Simulation summary

AuPa₂ (space group R3̄m, No. 166) by PBE -> net spin moment 0.00 μ_B/atom
Fe(OH)Cl (space group C2/m) by r²SCAN+rVV10 -> net spin moment 0.00 μ_B/atom
LaLi₂KF₆ (space group Fm3̄m, No. 225) by HSE06 -> net spin moment 0.00 μ_B/atom
TaCsTe₃ (space group P6₃/mmc, No. 194) by r²SCAN+rVV10 -> net spin moment 0.00 μ_B/atom
LaPbO₂Cl (space group I4mm, No. 107) by r²SCANh -> net spin moment 0.00 μ_B/atom
AlCa₃ (space group Fm3̄m, No. 225) by PBE -> net spin moment 0.00 μ_B/atom
Bi₂InIr₂ (space group P6₃/mmc, No. 194) by r²SCAN -> net spin moment 0.00 μ_B/atom
NbFeBr₆ (space group C2/m, No. 12) by r²SCAN+U (remark: the magnetic order is undecided) -> net spin moment 0.62 μ_B/atom
Y₂LuO₄F (space group C2/m, No. 12) by HSE06 -> net spin moment 0.00 μ_B/atom
Be2MnI6 (space group C2/m) by r²SCAN+U+rVV10 -> net spin moment 0.00 μ_B/atom
CrMn₂O₆ (space group P1, No. 1) by r²SCAN+U -> net spin moment 0.00 μ_B/atom
FeLi₃K₂O₄ (space group P2₁/c, No. 14) by r²SCAN -> net spin moment 0.00 μ_B/atom
Cr₂TaC₂ (space group Cmcm, No. 63) by r²SCAN -> net spin moment 0.00 μ_B/atom
Zr₂AsTe₂ (space group P3̄m1, No. 164) by r²SCAN+rVV10 -> net spin moment 0.00 μ_B/atom
Re₃Se₄Br (space group P1̄, No. 2) by r²SCAN+rVV10 -> net spin moment 0.00 μ_B/atom
Zn₁₀Pd₇Ca₂ (space group R3m, No. 160) by r²SCAN -> net spin moment 0.00 μ_B/atom
SrI₂ (strontium diiodide) (space group C2/m, No. 12) by r²SCAN+rVV10 -> net spin moment 0.00 μ_B/atom
Cr2F5 (space group C2/c) by r²SCAN+U+rVV10 -> net spin moment 0.00 μ_B/atom
HfFeO₃ (space group R3̄, No. 148) by PBE -> net spin moment 0.80 μ_B/atom
AgCsP₂ (space group C2/m, No. 12) by r²SCAN+rVV10 -> net spin moment 0.00 μ_B/atom
ordered Na₀.₅Li₁.₅S (space group P2₁/m, No. 11) by r²SCAN+rVV10 -> net spin moment 0.00 μ_B/atom
BaGe₂ (barium digermanide) (space group P6₃mc, No. 186) by r²SCAN -> net spin moment 0.00 μ_B/atom
RbPH₂ (space group P2₁/m, No. 11) by r²SCAN -> net spin moment 0.00 μ_B/atom
CaMnC (space group P42/mmc) by r²SCAN -> net spin moment 0.00 μ_B/atom
Ba3SiO2 (space group Pm) by r²SCAN -> net spin moment 0.00 μ_B/atom
CuIr₅Hf₂ (space group I4/mmm, No. 139) by PBE -> net spin moment 0.00 μ_B/atom
BeMn₂ (space group I4/mcm, No. 140) by r²SCAN -> net spin moment 0.00 μ_B/atom
Nd₂O₂Te (neodymium oxytelluride) (space group I4/mmm, No. 139) by r²SCAN (remark: 4f moments left out) -> net spin moment 0.00 μ_B/atom
Ti₄C₂N (space group C2/m, No. 12) by r²SCAN -> net spin moment 0.00 μ_B/atom
CaReN3 (space group R3c) by r²SCAN -> net spin moment 0.00 μ_B/atom
PdSeS (space group Cc, No. 9) by r²SCAN+rVV10 -> net spin moment 0.00 μ_B/atom
Hg3B4O8 (space group P-1) by r²SCAN+rVV10 -> net spin moment 0.00 μ_B/atom